Calculated properties

PET-OMat-S (machine-learned potential) predicts that a (101)-oriented surface of CaPd₄In₂ in I4/mcm (11.6 Å slab) has a surface energy of 0.97 J/m².
PET-MAD-S 1.6 (machine-learned potential) gives BeZnGe2As4 in I-42m a volume of 21.2 Å³ per atom.